BaSrCa2Sb2O in I4mm, (100) surface, 7.2 Å film | r2SCAN | surface energy 0.99 J/m²
CdZn2STe2 in C222, orthorhombic | PBEsol | volume 23.9 Å³ per atom
CoTi2Ge2(100) surface in P4/mbm, tetragonal, 9.1 Å film | LDA (remark: doubtful: it includes the strain energy of another functional's geometry) | surface energy 2.19 J/m²
KTaO3 in Pm-3m, Ag substituting for Ta, 12.5% Ag | mTASK (remark: doubtful: the moment doesn't fit the electron count, so bands are partly filled on this k-mesh) | calculated widest gap near the Fermi level 1.810 eV | calculated gap between filled and empty levels 0.000 eV [measured: undoped KTaO3 (perovskite, Pm-3m): band gap = 3.6 eV]
WO3 (tungstia) in P212121, orthorhombic, W-site Mo, 1 in 8 | HSE06 (remark: doubtful: the cell isn't fully relaxed) | calculated widest gap near the Fermi level 2.908 eV | calculated gap between filled and empty levels 2.908 eV [measured: WO3 (P21/c): band gap = 2.7 eV (n-type)]
MgCd2Zn3S6 in P3m1, trigonal, neutral antisite Mg on the Zn sublattice (site 2 of 3), 48-atom cell, from the pure elements | HSE06 (remark: doubtful: it includes the strain energy of another functional's geometry) | defect formation energy -1.20 eV
CsCaMnCl6 in C2, neutral Cs interstitial, 27-atom cell | r²SCAN+rVV10 | net spin moment of the cell 13 μB | largest spin moment on one atom 4.569 μB
Ti3WIr2(101) surface in P4/mmm, tetragonal, 8.8 Å film | r2SCAN | surface energy 2.97 J/m²
MgAu2Bi(110) surface in P4/mmm, tetragonal, 4.8 Å film | PET-OMat-S (machine-learned potential) | surface energy 0.53 J/m²
GeSi11 in Fmm2, In substituting for Si (site 6 of 8), 1 in 33 | PBEsol (remark: doubtful) | net spin moment of the cell 0.172 μB | largest spin moment on one atom 0.014 μB
RbNaHgF6 in P312, trigonal, neutral F vacancy, 27-atom cell | LDA (remark: doubtful: the average over energy may be far from the value at the Fermi level itself, and can even change the other way) | density of states within about 0.4 eV of the Fermi level 0.605 states/eV per atom
C40 VSi2 in P6222, (11-20) surface, 7.5 Å film | r2SCAN | mean distance to the nearest neighbour 2.447 Å | distance between the film's outermost nuclei 6.753 Å | shortest distance between two atoms 2.396 Å
TiIr6Rh in Fm-3m, Au substituting for Rh, 1 in 4 | HISS | density of states within about 0.4 eV of the Fermi level 0.551 states/eV per atom
NbSn2Se2S4 in C2/m, monoclinic | rVV10 | energy of formation -0.58 eV per atom
Li2RhGa in F-43m, cubic, neutral Rh vacancy, 32-atom cell, from the pure elements | PBEsol | defect formation energy 1.18 eV
SrScSb(100) surface in P4/nmm, tetragonal, 9.0 Å film | PBEsol | work function 3.24 eV
Ru2Rh3Pt4 in C2/m, monoclinic | PBEsol | density of states within about 0.2 eV of the Fermi level 1.223 states/eV per atom | shear modulus (Hill average) 150.7 GPa | Young's modulus (Hill average) 387.3 GPa | Poisson's ratio (Hill average) 0.285 | longitudinal speed of sound in a polycrystal 5.453 km/s | transverse speed of sound in a polycrystal 2.989 km/s
ZrVTe4 in P2/m, monoclinic, atomically thin sheet, 1 layer | rVV10 | energy of formation -0.39 eV per atom
PbCdSe2 in P63mc, hexagonal, Pb-site Bi, 1 in 8 | r2SCAN | lattice constant a 4.233 Å | lattice constant c 15.72 Å | mean distance from the doped site to its 3 nearest neighbours 2.774 Å | change in volume per atom -0.465 %
BaAg2InSe4 in I-42m, tetragonal, neutral Ba vacancy, 32-atom cell | r2SCAN | mean outward shift of the defect site's first shell of neighbours 0.011 Å | largest shift of a host atom 0.119 Å
Ga5Al3As6Sb2 in Pm, monoclinic, neutral antisite Al on the Sb sublattice (next to 1 Al and 3 Ga), 32-atom cell | r2SCAN | mean outward shift of the defect site's first shell of neighbours -0.070 Å | largest shift of a host atom 0.112 Å
Nb3MoAl2C2 in P3m1 | r²SCAN+SOC | density of states within about 0.2 eV of the Fermi level 0.374 states/eV per atom
InAl2NAs2(010) surface in Cm, monoclinic, 5.6 Å film | r²SCAN+D3(BJ) | surface energy 0.89 J/m²
A15 Ta3Au in Pm-3n, cubic, Ta-site Zr, 1 in 24 | PET-OMat-S (machine-learned potential) | substitution energy -0.23 eV
Y4SnTe4(010) surface in C2/m, monoclinic, 8.6 Å film | HSE06 | ionization potential 4.37 eV
Ti4C2SbP(11-20) surface in P-6m2, hexagonal, 6.3 Å film | PBEsol | work function 4.05 eV
KAgF6(11-20) surface in R-3m, rhombohedral, 7.7 Å film | r2SCAN | surface energy 0.10 J/m²
Ni2CuAl5 in R3m, rhombohedral | PBEsol | volume 13.6 Å³ per atom
Pt4Pd3Al in I4/mmm, tetragonal | r²SCAN+D3(BJ)+SOC | density of states within about 0.4 eV of the Fermi level 0.899 states/eV per atom
ScWN3(001) surface in P21/m, monoclinic, 7.5 Å film | HLE16 | electron affinity 4.91 eV
Rh4Pt5, thin film exposing the (110) face, about 12 Å thick ({100} on the underlying cubic axes) | HSE06 | density of states within about 0.2 eV of the Fermi level 1.088 states/eV per atom
Nb3Cu in P4/nmm, tetragonal, neutral Nb vacancy (next to 1 Cu and 13 Nb), 32-atom cell, Cu-rich | HSE06 (remark: doubtful: it includes the strain energy of another functional's geometry) | defect formation energy 3.29 eV